Task: estimate the r2SCAN result for an extra B atom in amorphous W2N (relaxed from the largest voids, mean over sites) (remark: this method missed its lab check; a learned potential made the glass; the glass settled further at some sites; other atoms move most in some hops; some hops don't start from their lowest state; a lower path may be missing; single hops understate the barrier to diffusion).
Answer: barrier of the easiest single hop 1.14 eV and solution energy at the easiest hop's saddle (against bulk B) 1.34 eV

Task: estimate the PBEsol on r2SCAN geometries result for ruthenium interstitial in amorphous Cu50Ta50 (relaxed from the largest voids, site-averaged) (remark: the same calculation in r2SCAN missed its lab check; a learned potential made the glass; other atoms move most in some hops; single hops understate the barrier to diffusion).
Answer: barrier of the easiest single hop 1.04 eV

Task: estimate the RPBE on r2SCAN geometries result for rhodium interstitial in amorphous TaN (relaxed from the largest voids, site-averaged) (remark: the same calculation in r2SCAN missed its lab check; a learned potential made the glass; single hops understate the barrier to diffusion).
Answer: barrier of the easiest single hop 1.90 eV and solution energy at the easiest hop's saddle (against bulk Rh) 2.40 eV

Q: What does PBEsol on r2SCAN geometries give for an V atom inserted into amorphous Ti37Al27C36 (relaxed from the largest voids, site-averaged) (remark: the same calculation in r2SCAN missed its lab check; a learned potential made the glass; the glass settled further at some sites; single hops understate the barrier to diffusion)?
A: The barrier of the easiest single hop is 1.00 eV and the solution energy at the easiest hop's saddle (against bulk V) is 1.18 eV.